Relaxed structures from a DFT study of interstitial Na at the threading screw (c-type) dislocation in AlN (P63mc)

They can include metastable forms and reference structures, such as a clean host or a free molecule. Learned potentials proposed many of the starting structures, and made any amorphous part.

The defect in the dipole's cell (Al336N336Na, charge +2, net moment 1 μB), relaxed in r2SCAN:
673
Lattice="17.0646 -18.8737 2.4891 20.2065 18.8737 -2.4891 0 0 9.9566" pbc="T T T"
N 17.373 11.68 -1.351
N 26.643 11.681 -1.404
N 15.833 14.347 -1.382
N 20.453 11.703 -1.213
N 23.548 11.702 -1.231
N 18.901 14.418 -1.131
N 22.003 14.412 -1.065
Al 14.229 9.882 -1.036
Al 15.796 12.543 -0.857
Al 15.796 7.219 -0.826
Al 17.348 9.884 -0.775
Al 26.671 9.885 -0.848
N 20.454 17.121 -0.831
Al 25.101 7.211 -0.701
Al 20.447 9.897 -0.651
Al 23.554 9.901 -0.675
Al 25.119 12.584 -0.671
Al 18.892 7.194 -0.638
Al 21.995 7.203 -0.593
Al 18.897 12.593 -0.642
Al 22.006 12.594 -0.58
Al 17.341 15.29 -0.562
Al 17.338 4.504 -0.545
Al 23.545 4.514 -0.455
Al 20.438 4.504 -0.436
Al 20.456 15.288 -0.416
Al 18.891 1.81 -0.209
Al 21.993 1.813 -0.178
Al 25.11 1.826 -0.222
N 31.161 1.723 -0.137
Al 28.167 2.011 -0.07
N 4.922 4.52 -0.121
Al 1.818 0.895 0.065
Al 4.907 0.89 0.075
Al 35.988 0.897 0.101
N 7.984 4.625 0.086
Al 14.117 -0.924 0.207
Al 23.554 -0.868 0.168
Al 7.944 0.931 0.24
Al 32.845 0.902 0.185
N 9.336 2.081 0.168
N 32.803 4.474 0.206
Al 26.686 -0.85 0.312
N 29.933 0.923 0.418
N 9.599 7.217 0.394
Al 15.768 -3.58 0.504
Al 6.46 3.603 0.468
N 11.154 9.9 0.534
N 11.067 -4.506 0.607
N 29.796 -4.501 0.649
Al 25.092 -3.564 0.559
N 11.159 4.511 0.582
Al 11.063 1.498 0.672
Al 12.666 -3.531 0.832
N 29.665 4.428 0.761
Al 7.981 6.355 0.799
N 12.708 7.208 0.752
Al 26.632 -6.288 0.892
Al 28.188 -3.599 0.925
Al 29.879 -1.089 0.916
Al 31.311 3.532 0.933
Al 9.449 3.777 0.874
N 28.187 7.178 0.935
N 14.257 9.897 0.864
N 12.871 1.963 1.038
N 15.81 12.596 1.035
N 7.978 -4.487 1.059
N 31.493 -1.919 1.07
N 14.277 4.554 1.097
N 15.813 7.21 1.074
N 17.359 9.9 1.123
N 26.634 9.875 1.052
Al 11.132 -6.287 1.19
N 9.563 -1.735 1.219
N 26.576 4.53 1.23
Al 11.116 6.305 1.16
N 25.062 7.209 1.194
N 20.444 9.904 1.25
N 23.533 9.908 1.225
N 25.091 12.599 1.232
Al 9.575 -8.993 1.343
Al 29.735 -6.308 1.252
N 4.9 -4.472 1.343
Al 29.776 6.264 1.328
N 18.894 7.186 1.262
N 21.983 7.194 1.308
Al 12.67 8.994 1.307
N 18.901 12.618 1.257
N 21.994 12.612 1.32
N 17.349 15.329 1.333
N 17.338 4.474 1.354
N 23.519 4.488 1.445
Al 14.227 11.677 1.447
Al 9.566 -3.616 1.511
N 6.432 -1.772 1.52
N 20.429 4.479 1.464
Al 28.224 8.984 1.501
N 20.449 15.315 1.482
Al 8.018 -6.298 1.562
Al 31.308 -3.692 1.575
N 34.416 -1.72 1.554
N 15.762 1.747 1.589
Al 12.699 3.681 1.558
Al 14.232 6.342 1.573
Al 15.787 9.001 1.612
N 3.353 -1.763 1.652
N 18.867 1.77 1.691
N 21.955 1.776 1.722
N 24.988 1.775 1.673
N 27.86 1.889 1.745
Al 26.63 6.348 1.71
Al 25.094 9.006 1.749
Al 17.347 11.681 1.727
Al 26.653 11.657 1.679
Al 15.793 14.364 1.697
Al 17.328 6.295 1.819
Al 18.891 8.99 1.8
Al 21.993 9.002 1.85
Al 23.551 11.696 1.848
Al 6.471 -3.605 1.913
Al 15.763 3.604 1.921
Al 28.112 3.753 1.861
Al 20.433 6.299 1.935
Al 23.535 6.313 1.908
Al 20.446 11.695 1.864
Al 18.89 14.392 1.947
N 17.305 -0.931 2.005
N 20.434 -0.921 2.008
N 1.806 0.934 1.965
N 4.907 0.936 1.98
N 35.957 0.948 1.993
Al 22.003 14.388 2.013
Al 3.361 -3.593 2.063
N 14.094 -0.978 2.126
N 23.558 -0.922 2.069
N 7.949 0.943 2.105
N 32.748 1.037 2.096
Al 18.869 3.602 2.095
Al 21.969 3.609 2.134
Al 25.066 3.623 2.054
Al 7.89 -0.884 2.215
N 26.677 -0.947 2.194
Al 32.884 -0.853 2.214
Al 10.677 -0.72 2.201
Al 14.127 0.945 2.195
Al 20.456 17.077 2.25
N 18.876 -14.363 2.315
N 18.876 -3.608 2.274
N 21.997 -3.605 2.297
Al 4.901 -0.905 2.323
Al 35.983 -0.891 2.342
Al 29.286 0.846 2.279
N 15.748 -14.365 2.406
N 20.435 -6.286 2.448
N 15.753 -3.619 2.399
Al 1.812 -0.899 2.352
Al 17.302 0.909 2.351
Al 20.404 0.912 2.401
Al 23.471 0.919 2.426
Al 26.426 0.898 2.436
N 10.976 0.998 2.434
N 6.477 3.628 2.374
N 17.318 -11.68 2.508
N 20.433 -11.666 2.477
N 18.877 -8.981 2.52
N 17.319 -6.297 2.499
N 23.553 -6.284 2.547
N 25.109 -3.604 2.455
N 23.529 -11.631 2.597
N 15.764 -9.004 2.636
N 21.987 -8.963 2.553
N 14.192 -11.688 2.695
N 25.107 -8.973 2.732
N 14.206 -6.343 2.699
N 12.637 -3.685 2.736
Al 15.738 -1.769 2.738
Al 18.866 -1.78 2.683
Al 21.979 -1.781 2.712
N 29.688 -0.937 2.721
Al 3.367 1.793 2.656
Al 34.425 1.811 2.741
N 9.554 3.701 2.732
N 8.026 6.334 2.699
Al 20.432 -15.284 2.839
N 26.663 -6.292 2.786
N 28.207 -3.606 2.82
Al 25.092 -1.781 2.834
Al 6.442 1.792 2.762
N 31.302 3.698 2.815
Al 17.331 -15.278 2.854
N 12.637 -9.002 2.899
Al 20.428 -4.473 2.928
Al 14.226 -15.277 3.025
Al 18.885 -12.584 3.023
N 11.066 -11.703 3.026
Al 17.326 -4.477 2.977
Al 23.53 -4.474 3.022
Al 9.492 1.854 3.034
Al 4.916 4.495 2.954
Al 15.782 -12.584 3.13
Al 21.977 -12.576 3.07
Al 17.337 -9.89 3.145
Al 20.432 -9.877 3.105
Al 18.883 -7.178 3.076
Al 21.978 -7.168 3.104
N 11.083 -6.307 3.09
N 29.775 -6.283 3.147
N 11.157 6.282 3.061
Al 23.519 -9.858 3.218
N 9.533 -8.998 3.24
Al 15.79 -7.204 3.2
Al 14.241 -4.541 3.184
Al 28.189 -1.795 3.227
Al 7.979 4.528 3.218
N 29.74 6.295 3.228
N 12.706 8.973 3.207
Al 14.23 -9.892 3.332
Al 25.077 -7.181 3.275
Al 26.617 -4.493 3.267
Al 12.726 -1.962 3.323
Al 32.914 4.553 3.261
N 14.264 11.661 3.345
Al 12.671 -12.591 3.39
N 9.425 -3.725 3.382
N 31.325 -3.572 3.44
Al 31.398 1.988 3.393
N 28.191 8.986 3.401
Al 26.631 -9.873 3.468
Al 12.678 -7.205 3.487
N 7.958 -6.332 3.462
N 12.666 3.522 3.454
N 14.247 6.272 3.467
Al 9.564 7.193 3.465
N 15.81 8.973 3.51
Al 11.121 -9.903 3.644
Al 28.182 -7.19 3.576
N 26.593 6.354 3.609
N 25.073 9.009 3.649
Al 11.117 9.877 3.614
N 17.375 11.668 3.624
N 26.633 11.672 3.58
N 15.844 14.333 3.589
Al 11.1 -4.515 3.672
Al 29.726 -4.513 3.725
N 28.079 3.812 3.689
Al 11.072 4.497 3.68
N 17.347 6.268 3.718
N 18.907 8.975 3.7
N 23.543 11.71 3.748
N 6.429 -3.574 3.823
N 10.966 -1.372 3.801
N 15.783 3.562 3.812
N 20.441 6.277 3.834
N 23.528 6.291 3.809
Al 12.659 7.185 3.843
N 21.992 8.994 3.751
N 20.452 11.701 3.765
Al 9.568 -7.209 3.851
N 29.639 1.456 3.888
Al 29.781 4.541 3.866
Al 14.224 9.866 3.943
N 18.902 14.409 3.851
N 22.004 14.415 3.915
N 3.34 -3.566 3.963
N 18.881 3.574 3.993
N 21.976 3.579 4.034
N 25.07 3.593 3.961
Al 28.217 7.209 4.004
Al 31.241 -1.808 4.118
N 7.908 -0.864 4.063
N 32.842 -0.816 4.088
N 14.117 0.865 4.109
Al 26.661 9.884 4.134
Al 15.797 12.533 4.099
N 20.456 17.115 4.148
Al 7.969 -4.592 4.175
Al 9.289 -2.054 4.202
N 4.886 -0.871 4.222
N 35.964 -0.863 4.235
N 17.303 0.877 4.244
Al 14.191 4.483 4.151
Al 15.772 7.184 4.152
Al 17.341 9.871 4.2
N 1.8 -0.869 4.252
N 20.418 0.884 4.299
N 23.506 0.888 4.326
N 26.533 0.869 4.288
Al 12.439 1.758 4.259
Al 18.879 7.188 4.339
Al 25.075 7.243 4.284
Al 20.441 9.895 4.327
Al 23.544 9.912 4.306
Al 18.895 12.586 4.334
Al 25.117 12.59 4.309
Al 4.902 -4.497 4.421
Al 27.954 2.064 4.366
Al 17.305 4.493 4.43
Al 26.58 4.637 4.364
Al 21.981 7.207 4.386
Al 22.003 12.597 4.399
Al 17.336 15.274 4.409
Al 20.419 4.504 4.541
Al 23.518 4.522 4.518
N 15.805 -1.824 4.634
N 18.895 -1.807 4.582
N 22.01 -1.803 4.611
Al 34.383 -1.791 4.631
N 3.397 1.821 4.555
Al 15.696 1.801 4.608
N 34.506 1.861 4.621
Al 20.455 15.286 4.561
N 20.433 -15.252 4.739
Al 3.354 -1.801 4.737
Al 6.437 -1.804 4.657
N 25.155 -1.798 4.739
N 6.529 1.816 4.664
N 17.321 -15.245 4.752
N 20.448 -4.489 4.829
Al 18.847 1.81 4.763
Al 21.951 1.82 4.811
Al 25.028 1.843 4.796
N 14.206 -15.224 4.912
N 18.884 -12.565 4.923
N 17.335 -4.503 4.877
N 23.57 -4.485 4.924
N 9.71 1.861 4.891
N 4.949 4.51 4.857
N 15.769 -12.559 5.028
N 21.992 -12.559 4.971
N 17.334 -9.886 5.044
N 20.442 -9.871 5.006
N 18.889 -7.185 4.977
N 22.001 -7.174 5.005
Al 1.845 0.896 5.043
N 23.547 -9.863 5.118
N 15.791 -7.224 5.098
N 14.267 -4.616 5.08
Al 17.343 -0.882 5.077
Al 20.436 -0.879 5.085
Al 23.544 -0.874 5.135
Al 4.949 0.887 5.064
Al 36.04 0.905 5.061
N 8.064 4.522 5.108
Al 17.335 -17.072 5.15
N 14.213 -9.874 5.229
N 25.111 -7.19 5.175
N 26.676 -4.511 5.166
N 12.911 -2.078 5.157
N 28.324 -1.801 5.152
Al 14.302 -0.927 5.232
Al 8.139 0.925 5.169
Al 33.042 0.969 5.244
N 31.653 2.129 5.203
N 32.93 4.639 5.154
N 12.657 -12.532 5.277
Al 26.668 -0.846 5.307
Al 18.889 -14.381 5.394
N 26.665 -9.883 5.366
N 12.649 -7.207 5.389
Al 18.887 -3.574 5.353
Al 21.988 -3.572 5.378
N 9.613 7.202 5.363
Al 15.793 -14.374 5.488
N 11.091 -9.89 5.543
N 28.222 -7.205 5.476
Al 20.435 -6.27 5.527
Al 15.79 -3.594 5.465
Al 25.094 -3.572 5.534
Al 6.486 3.586 5.464
N 11.156 9.885 5.513
Al 17.344 -11.683 5.587
Al 20.435 -11.677 5.555
Al 18.888 -8.977 5.598
Al 21.98 -8.967 5.633
Al 17.341 -6.282 5.573
Al 23.536 -6.273 5.625
N 11.086 -4.505 5.572
N 29.79 -4.548 5.616
N 11.181 4.504 5.574
Al 23.518 -11.662 5.685
Al 15.8 -8.997 5.716
Al 11.182 -1.502 5.655
Al 29.969 1.441 5.675
N 12.704 7.19 5.739
Al 14.244 -11.664 5.769
Al 25.08 -8.983 5.81
N 9.536 -7.204 5.752
Al 14.268 -6.348 5.792
Al 9.584 3.529 5.797
N 29.779 4.51 5.753
Al 8.021 6.298 5.77
N 14.258 9.875 5.842
Al 26.629 -6.302 5.863
Al 12.798 -3.773 5.866
Al 28.185 -3.642 5.865
N 28.195 7.197 5.907
Al 12.681 -8.992 5.976
N 9.371 -1.96 6.015
N 31.343 -1.945 6.017
Al 31.489 3.786 5.966
N 14.265 4.483 6.033
N 15.807 7.185 6.047
N 26.645 9.898 6.034
N 15.827 12.539 6
Al 11.133 -11.672 6.107
N 7.964 -4.551 6.079
N 17.363 9.877 6.099
Al 11.129 -6.301 6.155
Al 29.732 -6.329 6.234
N 12.677 1.732 6.202
N 28.175 1.879 6.241
Al 11.113 6.282 6.151
N 18.898 7.181 6.24
N 25.082 7.208 6.184
N 20.447 9.902 6.228
N 23.541 9.91 6.206
N 18.904 12.609 6.237
N 25.103 12.61 6.208
Al 9.576 -8.989 6.319
N 4.898 -4.465 6.322
N 17.34 4.476 6.333
N 26.626 4.532 6.258
Al 29.791 6.309 6.311
N 21.989 7.195 6.287
Al 12.671 8.978 6.287
N 22 12.613 6.299
N 17.346 15.315 6.327
Al 29.743 -1.176 6.356
N 20.439 4.478 6.442
N 23.535 4.489 6.418
Al 14.231 11.649 6.424
Al 9.543 -3.678 6.541
Al 31.31 -3.71 6.468
N 34.391 -1.763 6.524
N 15.812 1.774 6.512
Al 12.678 3.612 6.487
Al 14.226 6.294 6.526
Al 28.23 8.999 6.478
N 20.457 15.314 6.461
Al 8.011 -6.337 6.564
N 3.366 -1.76 6.638
N 6.479 -1.742 6.553
Al 15.786 8.98 6.586
N 18.89 1.774 6.663
N 21.992 1.781 6.709
N 25.099 1.797 6.689
Al 28.218 3.652 6.701
Al 26.662 6.348 6.709
Al 25.107 9.014 6.73
Al 17.361 11.65 6.707
Al 26.676 11.691 6.657
Al 15.843 14.256 6.682
Al 17.331 6.293 6.797
Al 18.897 8.981 6.779
Al 21.999 9.002 6.829
Al 20.453 11.692 6.842
Al 23.563 11.701 6.825
Al 6.476 -3.599 6.893
N 1.844 0.934 6.943
Al 15.771 3.608 6.899
Al 20.439 6.298 6.913
Al 23.545 6.315 6.885
Al 18.906 14.382 6.927
N 17.362 -17.043 7.044
Al 3.364 -3.59 7.046
N 17.345 -0.929 6.984
N 20.449 -0.917 6.987
N 23.556 -0.912 7.033
N 30.429 0.364 7.036
N 4.956 0.938 6.959
N 36.04 0.946 6.96
Al 25.093 3.648 7.041
Al 22.016 14.389 6.991
N 14.298 -0.943 7.098
Al 32.805 -0.9 7.107
N 33.087 0.92 7.083
N 8.161 0.982 7.09
Al 18.879 3.604 7.071
Al 21.985 3.614 7.117
Al 8.114 -0.94 7.162
N 26.673 -0.879 7.213
Al 11.576 0.708 7.187
Al 14.358 0.884 7.205
Al 20.483 17.081 7.222
N 18.897 -14.361 7.294
N 18.889 -3.606 7.254
N 22.003 -3.598 7.278
Al 1.82 -0.898 7.329
Al 4.936 -0.901 7.306
Al 35.969 -0.892 7.288
Al 17.343 0.912 7.325
Al 26.697 1.047 7.324
N 15.789 -14.346 7.386
N 20.442 -6.287 7.427
N 15.775 -3.621 7.371
N 25.124 -3.588 7.438
N 11.266 -1.008 7.422
Al 20.432 0.916 7.377
Al 23.537 0.928 7.396
N 6.501 3.626 7.359
N 17.335 -11.671 7.487
N 20.447 -11.67 7.456
N 18.887 -8.98 7.499
N 21.997 -8.972 7.533
N 17.33 -6.297 7.475
N 23.557 -6.284 7.526
N 23.553 -11.665 7.581
N 15.778 -8.986 7.616
Al 3.398 1.793 7.631
N 14.229 -11.635 7.67
N 25.107 -8.99 7.709
N 14.224 -6.327 7.693
N 12.694 -3.701 7.725
Al 18.889 -1.778 7.666
Al 21.987 -1.772 7.69
Al 6.517 1.776 7.697
N 9.613 3.685 7.703
N 8.041 6.347 7.662
Al 17.355 -15.277 7.834
Al 20.451 -15.285 7.817
N 26.65 -6.332 7.763
N 28.195 -3.756 7.766
Al 15.808 -1.785 7.76
Al 25.069 -1.745 7.802
Al 34.537 1.795 7.751
N 31.347 3.55 7.821
N 12.646 -8.982 7.877
Al 20.436 -4.473 7.907
Al 31.487 1.653 7.863
Al 4.93 4.49 7.937
Al 14.264 -15.251 7.987
Al 18.896 -12.583 8.002
N 11.092 -11.663 8.012
Al 17.339 -4.481 7.953
Al 23.534 -4.469 7.997
Al 12.753 -1.855 8.03
Al 15.798 -12.569 8.104
Al 21.989 -12.586 8.053
Al 17.345 -9.884 8.125
Al 20.438 -9.88 8.085
Al 18.889 -7.178 8.055
Al 21.983 -7.172 8.083
N 11.088 -6.28 8.056
N 29.783 -6.308 8.136
Al 27.972 -2.016 8.115
Al 8.009 4.544 8.147
N 11.162 6.307 8.052
Al 23.527 -9.881 8.197
N 9.539 -8.974 8.221
Al 15.802 -7.195 8.188
Al 14.27 -4.523 8.212
N 29.74 6.233 8.214
N 12.709 8.992 8.186
Al 14.245 -9.862 8.314
Al 25.067 -7.203 8.257
Al 26.585 -4.557 8.254
Al 9.525 1.963 8.291
Al 32.915 4.472 8.27
N 14.266 11.678 8.322
Al 12.722 -12.512 8.38
Al 26.632 -9.89 8.445
N 31.374 -3.663 8.384
N 9.576 -3.524 8.438
N 12.822 3.724 8.357
N 14.288 6.33 8.427
Al 9.567 7.204 8.449
N 28.197 8.967 8.379
Al 12.683 -7.188 8.461
N 7.997 -6.272 8.459
Na 28.961 0.238 8.498
N 15.819 8.997 8.486
Al 11.128 -9.876 8.626
Al 28.181 -7.207 8.557
N 28.183 3.492 8.629
Al 11.146 4.515 8.64
N 26.64 6.287 8.6
N 25.09 8.991 8.626
Al 11.119 9.889 8.592
Al 11.172 -4.497 8.67
Al 29.739 -4.543 8.712
N 17.36 6.28 8.699
N 18.912 8.981 8.68
N 21.998 8.991 8.729
Al 9.584 -7.186 8.842
N 6.459 -3.558 8.784
N 11.284 1.37 8.779
N 15.816 3.576 8.809
Al 29.808 4.443 8.803
N 20.452 6.277 8.813
N 23.542 6.281 8.783
Al 12.677 7.206 8.809
N 3.357 -3.564 8.945
N 25.092 3.58 8.934
N 32.945 -0.849 9.017
N 18.904 3.575 8.97
N 21.998 3.578 9.015
Al 28.235 7.187 8.994
Al 8.048 -4.483 9.133
N 8.123 -0.86 9.077
N 14.342 0.866 9.052
Al 9.791 -1.76 9.232
N 1.823 -0.868 9.228
N 4.94 -0.869 9.199
N 36.006 -0.85 9.193
N 17.365 0.877 9.224
Al 12.958 2.055 9.183
Al 14.275 4.593 9.15
Al 31.779 -2.15 9.286
N 20.453 0.882 9.274
N 23.565 0.88 9.286
N 26.768 0.932 9.275
Al 26.664 4.527 9.293
Al 4.932 -4.485 9.397
N 3.362 1.822 9.53
Al 6.542 -1.796 9.573
N 18.879 -1.804 9.567
N 22.017 -1.797 9.592
Al 34.481 -1.781 9.606
N 6.447 1.833 9.593
N 20.449 -15.25 9.717
N 17.339 -15.247 9.735
Al 3.389 -1.797 9.707
N 15.733 -1.809 9.662
N 25.167 -1.781 9.702
Al 15.809 1.807 9.65
N 34.387 1.823 9.657
N 20.443 -4.485 9.807
N 14.233 -15.247 9.89
N 18.887 -12.562 9.902
N 17.313 -4.495 9.856
N 23.573 -4.479 9.898
N 12.548 -1.86 9.887
N 15.77 -12.56 10.005
N 21.998 -12.561 9.952
N 17.327 -9.877 10.024
N 20.44 -9.869 9.985
N 18.881 -7.18 9.956
N 22 -7.17 9.982
N 28.343 -1.787 9.957
Al 17.373 -17.077 10.13
N 23.549 -9.859 10.095
N 15.765 -7.198 10.085
N 14.19 -4.519 10.103
Al 17.312 -0.88 10.067
Al 20.434 -0.879 10.065
N 14.203 -9.884 10.214
N 25.113 -7.181 10.157
N 26.687 -4.49 10.152
N 12.654 -12.587 10.282
N 26.666 -9.875 10.345
Al 18.876 -3.574 10.331
Al 18.899 -14.379 10.372
N 12.634 -7.204 10.36
Al 21.987 -3.57 10.355
Al 15.8 -14.374 10.46
Al 20.437 -11.676 10.534
N 11.087 -9.908 10.526
N 28.223 -7.19 10.454
Al 20.431 -6.267 10.505
Al 17.341 -11.68 10.565
Al 18.885 -8.974 10.577
Al 21.98 -8.964 10.61
Al 17.33 -6.276 10.557
Al 23.535 -6.268 10.604
Al 23.526 -11.659 10.655
Al 15.786 -8.986 10.697
N 9.54 -7.201 10.739
Al 14.239 -11.683 10.755
Al 25.081 -8.976 10.789
Al 14.227 -6.297 10.765
Al 12.675 -8.991 10.956
Al 11.127 -11.7 11.086
N 17.316 -17.049 12.033
